Calculated properties

Ti2VC3 (space group P63/mmc)
functional: DFT (r2SCAN)
maximum on-site magnetic moment: 0.41 Bohr magnetons
μ_0M_s: 0.12 T
magnitude of the spin polarisation of the Fermi-level density of states: 8 %
FM stabilisation energy against the most favourable competing order: 10.6 meV per magnetic atom

Ag₂Ni₃Mn₃FePt(AsO₄)₂(PO₄)₄ (space group C2)
functional: r2SCAN+U
maximum on-site magnetic moment: 4.26 Bohr magnetons
μ_0M_s: 0.00 T
FM stabilisation energy against the most favourable competing order: -8 meV per magnetic atom